First-principles data

compound & symmetry & case & functional & remark & result \\
\hline
AlN & P63mc & wurtzite structure, in shear on (0001) along [2-1-10], other stresses relaxed & r2SCAN & - & length of the most stretched Al–N bond at 0% shear strain 1.887 Å; length of the most stretched Al–N bond at 1.4% shear strain 1.890 Å; length of the most stretched Al–N bond at 3.5% shear strain 1.895 Å; length of the most stretched Al–N bond at 7% shear strain 1.903 Å; length of the most stretched Al–N bond at 10.5% shear strain 1.912 Å; length of the most stretched Al–N bond at 14% shear strain 1.922 Å \\
TiBr4 adsorbed on Al-terminated γ-TiAl(110) & - & - & RPBE//rev-vdW-DF2 & the same calculation in rev-vdW-DF2 missed its lab check on binding energies & harmonic free energy of adsorption at 10 Pa and 200 °C 0.18 eV; harmonic free energy of adsorption at 10 Pa and 300 °C 0.45 eV; harmonic free energy of adsorption at 10 Pa and 400 °C 0.72 eV \\